At the r²SCAN-D4//ωB97X-D3(BJ) level, ReO₂F₃ → ReO₂F₂ + F (gas phase) (remark: not checked against measurements) shows a bond dissociation energy at 0 K of 4.44 eV.

According to LAK on r²SCAN geometries, an O atom (bonded to 2 Ga and 2 Zn; 3.07 Å from the defect) at interstitial H (charge -1; as a hydroxyl; nearest metals Zn at 2.5 Å, Zn at 2.6 Å, Ga at 2.7 Å, Zn at 2.8 Å and Ga at 3.2 Å) in amorphous InGaZnO4 (cooled at 3 K/ps) (remark: such values missed their lab check; a learned potential made the glass; metals trap two of the electrons, and in HSE06 such forms are almost never as stable as charge +1; includes a lasting rearrangement of the glass) has a C_Q(¹⁷O) of 2.35 MHz.

At the DFT-HSE06 level, an N dangling bond (backed by two Ga and one Al) near the interface of Si3N4 on the polar faces of Al0.25Ga0.75N (1.0 Å into the Al0.25Ga0.75N from interface 2, the N face, (000-1), of Al0.25Ga0.75N against Si3N4) (remark: one site in one model; shallow levels aren't counted; the defect moves or rebonds away from this site) shows a stable charge state q at EF = EV (Al₀.₂₅Ga₀.₇₅N) of 1 e and a stable charge state for the Fermi level at the Al₀.₂₅Ga₀.₇₅N conduction band minimum of -1 e.

According to HSE06-D3(BJ)//r²SCAN+rVV10, the reaction (O)2Hf(NEtMe)2* + H2O → (O)2Hf(NEtMe)(OH)* + HNEtMe (co-reactant's ligand exchange; following O-H* + Hf(NEtMe)4 → O-Hf(NEtMe)3* + HNEtMe and then O-H* + O-Hf(NEtMe)3* → (O)2Hf(NEtMe)2* + HNEtMe; the grafted Hf is bonded to two O of the surface) on non-crystalline SiO₂ with 4.1 surface OH per nm² (1.45 nm² surface cell) (remark: not checked against measurements; one patch of a glass that a learned potential made; the reference surface relaxed to a lower form) has a reactant adsorption energy (negative if bound) of -0.76 eV, an energy of reaction between isolated reactants and isolated products of -0.18 eV, a ΔE_rxn from the separated reactants to the separated products, at the most favourable site found of -0.41 eV, an energy of the adsorbed products relative to the separated reactants, before desorption of -1.29 eV and an E_des of the gaseous product of 1.11 eV.

At the r²SCAN+rVV10 level, PhSH adsorbed on TiN(111), with a full layer of O in the places of the next N, and H on one O in three (coverage 1.08 per nm², intact) (remark: an idealized termination) shows a min. d(H···S), H-bond with surface O-H as the donor of 2.30 angstrom and a largest-magnitude change in S-C bond length on adsorption (signed) of 0.013 angstrom.

At the r²SCAN on HSE06 geometries level, a Tiᵢ center in alpha-gallium mononitride (charge +1, spin 3/2, about C3v symmetry, nucleus: Ga with 4 N at 1.94 to 1.95 Å, 5.63 Å from the atom with the most spin, mean of 3 alike) (remark: the ground state is unsure; the isotropic part lacks core polarization; in a test radical the isotropic part was over 25% off the all-electron value) shows a ⁶⁹Ga isotropic hyperfine coupling of 7.95 MHz and an anisotropic part (A∥ − a_iso)/2 of the ⁶⁹Ga hyperfine interaction of 0.15 MHz.

According to DFT-PBEsol, wolfram (Im-3m) (relaxed [100] tensile loading at a fixed hydrostatic pressure of 4 GPa, with the pressurized crystal as the stress and strain reference) has a true stress in tension at 1% strain of 4.38 GPa, a true stress in tension at 2.5% strain of 10.4 GPa, a true stress in tension at 5% strain of 18.9 GPa, a true stress in tension at 7.5% strain of 25.4 GPa, a true stress in tension at 10% strain of 29.3 GPa and a true stress in tension at 12.5% strain of 30.7 GPa.

According to DFT (LDA), wurtzite AlN alloyed with B and Y at 8.33% and 8.33% of the cation sites, respectively (zero stress, one Al₄₀B₄Y₄N₄₈ special quasirandom structure (SQS)) (remark: the same calculation in r2SCAN+rVV10 missed its lab check) has a high-frequency dielectric constant perpendicular to the c axis of 4.93 and an ion-clamped dielectric constant parallel to c of 5.05.

At the r²SCAN+rVV10 level, the reaction OH(surface) + HCl(g) → Cl(surface) + H2O(g) on hydroxylated rutile SnO2(110), with 4.7 terminal OH and 4.7 bridging OH per nm², after replacing 9.3 OH per nm² by Cl (1.29 nm² surface cell) (remark: not checked against measurements; sensitive to the slab's thickness) shows an integral reaction energy at this coverage, averaged from zero coverage of 0.04 eV and a mean ΔE_rxn from 7.0 nm⁻² up to this coverage of 0.52 eV.

According to LAK + Boltzmann transport with a constant mean free path, La2InGe2 (P4/mbm) (r2SCAN structure) (remark: not checked against measurements) has a transverse orbital magnetoresistance Δρ/ρ at Bλ = 100 T nm (averaged over three axes) of 1.3 %, a transverse orbital magnetoresistance Δρ/ρ at Bλ = 1000 T nm (averaged over three axes) of 31 %, a longitudinal orbital magnetoresistance Δρ/ρ at Bℓ = 100 T nm, averaged over three axes of 0.59 % and a longitudinal orbital magnetoresistance Δρ/ρ at Bℓ = 1000 T nm, averaged over three axes of 15 %.

At the LC-ωPBE-D3(BJ)/SMD//B3LYP-D4 level, the breaking of the germanium-germanium bond in Ge(GeH₃)₃-GeH₃ (a molecular model of germanium) by liquid water (direct mechanism in pure water, no adduct, 3 extra explicit H2O, alternative to the lowest-energy path found) (remark: this method missed its lab check; ωB97M-V's barriers for Ge and SiGe are far above those from measured etch rates) shows a free energy of activation ΔG_act (25 °C, max. rise from reactants or any prior minimum) of 216.1 kJ mol⁻¹.

According to RPBE at r²SCAN's lattice, the (Hᵢ + Cl_C) complex in 4H-carborundum (4H polytype, charge -1, C1 but nearly Cs symmetry, local vibrational mode: the highest of 3, mainly a stretch of Si-H) has a harmonic wavenumber of 2102 cm⁻¹.

According to BEEF-vdW on rev-vdW-DF2 geometries, an ordered monolayer of the amine C12H27N (R-NH2 → RNH2*, R = dodecyl) on clean Ru(0001) (packing density 3.97 molecules/nm², 1 per supercell) (remark: not checked against measurements) has a per-molecule reaction energy ΔEr (from the uncoated surface and gaseous reactant, ΔEr < 0 favorable) of -1.41 eV and a work function of the surface without the monolayer of 5.23 eV.

At the r²SCAN+rVV10 level, the reaction S-S + HF → S-F + H-S of one molecule with one S-S bond in amorphous GeS₂ network (lowest value found among bonds of this type) (remark: barely checked against measurements; a learned potential made the glass; probably about 0.2 eV too low, to judge by coupled cluster on molecules) shows a barrier height ΔE‡ relative to the infinitely separated molecule and glass of 1.80 eV.

According to r²SCAN+rVV10, Ni on B's site in h-BN (P63/mmc) (remark: this charge state isn't settled) has a net atomic charge of Ni from Bader analysis, defect charge state +1 of 1.17 e and a net atomic charge of Ni from Bader analysis, defect charge state 0 of 1.18 e.

At the DFT-PBEsol level, the band of the symmetric Si-H stretch of SiH2 bonded to two Ge (one mode per cell) at the reacting site after the step SiH2(g) → SiH2* (at neighbouring atoms of two dimers in one row (bare Ge and bare Ge)) on pristine Si(001)(2×1) (cell area 2.4 nm²) (remark: not checked against measurements; the product may have lower forms; rough, from few k-points) shows an in-plane infrared intensity Ix + Iy per cell of 150 km/mol.

At the r²SCAN-D4//ωB97X-D3(BJ) level, the gas-phase dissociative electron attachment e⁻ + AlH(vinyl) → Al(vinyl) + H⁻ (remark: not checked against measurements) shows a thermochemical reaction threshold ΔE(0 K) of 1.52 eV.

At the DFT-PBEsol level, Lu-substituted m-phase Hf₀.₅Zr₀.₅O₂ (P21/c) with a Lu cation fraction of 12.5% and a compensating O-vacancy fraction of 3.12% (zero stress, one Hf₁₄Zr₁₄Lu₄O₆₂ special quasirandom structure (SQS)) shows an εr^S (static, mean) of 18.4, a smallest principal value of εr^S (static) of 15.7, an intermediate principal clamped static permittivity ε^S of 18.9 and a maximum principal value of the clamped static dielectric tensor (constant strain) of 20.5.

According to ωB97M-V/SMD//B3LYP-D4 with 12 explicit outer waters, aqueous-phase [As(C₂H₄NO₂)(OH)₅]− (octahedral, singlet, ligand bound by 1 amine N; ligand, in any protonation state: glycinate) has a net IAO charge on the outer-sphere waters of -0.29 e.

At the ωB97M-V//ωB97X-D3(BJ) level, gaseous Al(SiH3)Cl (name: chloro(silyl)aluminium) shows an Al(3s) character of the attached electron's orbital at the anion's equilibrium geometry of 32 %, an Al(3p) character of the attached electron's orbital at the anion's equilibrium geometry of 30 %, a Si(3p) character of the attached electron's orbital at the anion's equilibrium geometry of 16 %, a Cl(3p) character of the attached electron's orbital at the anion's equilibrium geometry of 6 %, a H(1s) character of the attached electron's orbital at the anion's equilibrium geometry of 5 % and a Si(3s) character of the attached electron's orbital at the anion's equilibrium geometry of 5 %.

According to ωB97M-V/SMD//B3LYP-D4, TS2 for Si–Ge bond cleavage in Si(GeH₃)F₂-GeH₃ (SiGe cluster model) by aqueous HF₂⁻ (3 further explicit waters, etchant at 1 mol/L, associative path; at this point: Si-F forms and H transfer) has a Wiberg bond index (WBI) for the Si-Ge bond to the departing group of 0.84, a central Si atomic charge (IAO) of 1.36 e, a charge of the departing Ge atom in the intrinsic atomic orbital basis of 0.12 e and a Wiberg bond order of the Si–F bond being formed of 0.17.

At the DFT-PBEsol level, polar orthorhombic (Pca21) ZrO₂ with Y on 18.8% of the cation sites and compensating vacancies on 4.69% of the O sites (at zero stress, single quasirandom Zr₂₆Y₆O₆₁ supercell without domain walls, tensor axes: 1 long axis, 3 along P (P = 0 in fluorite)) (remark: not checked against measurements; the polar phase is strongly distorted; a more distorted form of the stress-free polar phase is lower) shows an elastic stiffness constant C11 of 297 GPa, an elastic stiffness constant C22 of 364 GPa, an elastic stiffness constant C33 of 368 GPa, an elastic stiffness constant C23 of 128 GPa, an elastic stiffness constant C13 of 100 GPa and an elastic stiffness constant C12 of 121 GPa.

According to CCSD(T)//ωB97X-D3(BJ), the appearance of F⁺ from gaseous BFBr under electron impact (co-products: BBr + 2 e⁻) (remark: not checked against measurements) has a thermochemical reaction threshold ΔE(0 K) of 22.68 eV.

At the r²SCAN+rVV10 level, a freestanding ZrO₂ membrane with (101) faces and 8 cation layers, derived from the polar oIII polymorph (Pca2_1) (bulk P along [001], H₂O surface density of 2 per 37 Å² on each of the two faces) (remark: not checked against measurements; it may have no barrier to the lower form; only metastable) shows an effective coordination number in cation layer 7, counted from the positively polarized surface of 6.4 and an effective coordination number in cation layer 8, counted from the positively polarized surface of 5.9.